Calculated properties

a RhAl/Hf$_{0.5}$Zr$_{0.5}$O$_{2}$/RhAl capacitor (polar Pca2_1 (001) film, (110) electrodes, short-circuited) (8 cation planes thick, ordered alloy, CsCl-type RhAl strained to fit the film, abrupt single-domain model, polarization counted from cubic fluorite, polarized from bottom to top, with one O moved from the film's outermost layer into the electrode at the bottom interface, one per 79 Å², neutral cell) was studied in r²SCAN+rVV10 (remark: not checked against measurements; an electrode reconstructed), where its distance from the moved O to the nearest Al (after relaxation) equals 1.79 Å.

an IrAl/Hf$_{0.5}$Zr$_{0.5}$O$_{2}$/IrAl capacitor (polar Pca2_1 (001) film, (110) electrodes, short-circuited) (8 cation planes thick, ordered alloy, CsCl-type IrAl strained to fit the film, abrupt single-domain model, polarization counted from cubic fluorite, polarized from bottom to top, with one O moved from the film's outermost layer into the electrode at the bottom interface, one per 79 Å², neutral cell) was studied in r²SCAN+rVV10 (remark: not checked against measurements), where its distance from the moved O to the nearest Al (after relaxation) equals 1.76 Å.